formula; space group; functional; result
orthorhombic BiReO4; Cmcm, no. 63; r²SCAN; "reflectivity (450 nm) 20 %; reflectivity (550 nm) 37 %; reflectivity (633 nm) 51 %; reflectivity (650 nm) 55 %"
hexagonal Hf6BAs2; P-62m, no. 189; r²SCAN; "ε″ (interband, 0.5 eV) 36; ε″ (interband, 0.75 eV) 29; ε″ (interband, 1 eV) 22; ε″ (interband, 1.25 eV) 24; ε″ (interband, 1.5 eV) 29; ε″ (interband, 2 eV) 27"